Simulation summary

La$_{2}$PtI$_{2}$ (R$\bar{3}$m, no. 166) by r²SCAN+rVV10 → formation energy -1.5 eV atom⁻¹
Li$_{5}$Co$_{2}$F$_{12}$ (P312, no. 149) by r²SCAN+U → formation energy -2.6 eV atom⁻¹
Ba$_{2}$Ca$_{3}$Gd$_{2}$Te$_{8}$ (P2, no. 3) by r²SCAN+rVV10 → formation energy -1.8 eV atom⁻¹
ordered WTe$_{1.5}$S$_{0.5}$ (Cm, no. 8) by r²SCAN+rVV10 → formation energy -0.3 eV atom⁻¹
AcRhPo (F$\bar{4}$3m, no. 216) by r²SCAN+rVV10 → formation energy -1.0 eV atom⁻¹
MgCdPt$_{2}$O$_{6}$ (R3, no. 146) by r2SCAN → formation energy -1.2 eV atom⁻¹
CsK(ClO$_{4}$)$_{2}$ (R$\bar{3}$m, no. 166) by HSE06 → formation energy -0.6 eV atom⁻¹
HgNiO$_{2}$ (P6$_{3}$/mmc, no. 194) by r²SCAN+rVV10 → formation energy -0.8 eV atom⁻¹